First-principles data

formula; case; functional; remark; enthalpy change from the free reactants at 298 K [kJ/mol]
product complex of the gas-phase ligand exchange BCl3 + Al(N(CH3)2)3 → BCl2N(CH3)2 + Al(N(CH3)2)2Cl; total electron spin 0; PW6B95-D3(BJ)//ωB97X-D3(BJ); not checked against measurements; -299.2
intermediate of the gas-phase ligand exchange Ir(acac)(cod) + Si2H6 → IrH(cod) + CH3C(O)CHC(CH3)OSiH2SiH3; "singlet, whose only reacting bonds are the old Ir-O and the new Ir-H; acac: acetylacetonate, cod: 1,5-cyclooctadiene"; PBE0-D3(BJ)//ωB97X-D3(BJ); not checked against measurements; -53.5
intermediate minimum on the potential energy surface for the gas-phase ligand exchange TiF₄ + AlH₃ → TiHF₃ + AlH₂F; on the singlet surface, new bonds made with the old ones still present; PW6B95-D3(BJ)//ωB97X-D3(BJ); not checked against measurements; -91.5
reactant complex of the gas-phase reaction Al(CH3CH(CH3)O)(CH3)2 + SiH(OSiH3)3 → AlH(CH3CH(CH3)O)(CH3) + Si(CH3)(OSiH3)3; "singlet; second reactant: a molecular model of a hydride; surface modeled: silica"; ωB97M-V//ωB97X-D3(BJ); not checked against measurements; -96.2
encounter complex in the gas-phase protolytic reaction of ScBr₃ with N₂H₄ yielding Sc(NH₂NH)Br₂ and HBr; total electron spin 0; r²SCAN-D4//ωB97X-D3(BJ); not checked against measurements; -160.5
intermediate complex in the gas-phase oxidative addition reaction of Co(CO)₃ with H₂ yielding CoH₂(CO)₃; doublet, with both the old and the new bonds; r²SCAN-D4//ωB97X-D3(BJ); not checked against measurements; -46.6
pre-reactive complex for gas-phase ligand exchange between IrCl(CO)₃ and BH₃ to form IrH(CO)₃ and BH₂Cl; total electron spin 0; r²SCAN-D4//ωB97X-D3(BJ); not checked against measurements; -45.4
the product complex of the gas-phase ligand exchange IrF6 + SiCl4 → IrClF5 + SiCl3F; quartet; PBE0-D3(BJ)//ωB97X-D3(BJ); "not checked against measurements; strong spin-orbit coupling is left out"; -92.4